Calculated properties

[B3LYP-D4/C-PCM] third intermediate in the aqueous cleavage of the Si-O bond of SiF3-OB(OH)2 (a cluster model of borosilicate glass) by water, 3 further explicit waters, in pure water, associative path; at this point: adduct: interatomic distance r(Si-O) for the bond to the departing group = 2.020 angstrom
[B3LYP-D4/C-PCM] first transition state in the aqueous cleavage of the Si-O bond of Si(NH2)3-OSiH3 (a cluster model of silicon oxynitride) by acid hydrolysis with H3O⁺, 3 further explicit waters, etchant at 1 mol/L, associative path; at this point: Si-O forms: interatomic distance r(Si-O) for the bond to the departing group = 1.621 angstrom, imaginary frequency magnitude = 62 1/cm, Si···O distance for the bond being formed = 2.718 angstrom, attack angle relative to the bond to the leaving group = 81 degrees
[B3LYP-D4/C-PCM] second transition state in the aqueous cleavage of the Si-O bond of Si(CH3)(OCH3)(CH2OC(O)(C(CH3)(=CH2)))-OCH3 by acid hydrolysis with H3O⁺, 3 further explicit waters, etchant at 1 mol/L, associative path; at this point: Si-O breaks and H transfer: interatomic distance r(Si-O) for the bond to the departing group = 2.329 angstrom, imaginary frequency magnitude = 145 1/cm
[B3LYP-D4/C-PCM] the second transition state in the aqueous cleavage of the Si-O bond of SiF3-OSi(OH)3 (a cluster model of SiO2) by water (helped by HF), 3 further explicit waters, etchant at 1 mol/L, associative path; at this point: 2 H transfers: interatomic distance r(Si-O) for the bond to the departing group = 1.657 angstrom, imaginary frequency magnitude = 459 1/cm